First-principles data

Q: What does ωB97X-D3(BJ) give for the transition state of the gas-phase protolysis Cu(dmap)2 + CH3CH(CH3)OH → Cu(CH3CH(CH3)O)(dmap) + Hdmap (doublet path; Hdmap: 1-dimethylamino-2-propanol, dmap: 1-dimethylamino-2-propoxide)?
A: The Cu-N distance (breaking bond) is 2.05 Å, the MBO of the breaking Cu–N bond is 0.78, the H-O distance (breaking bond) is 1.32 Å, the MBO of the breaking H–O bond is 0.36, the incipient Cu–O bond distance is 2.16 Å and the Mayer bond order of the forming Cu-O bond is 0.34.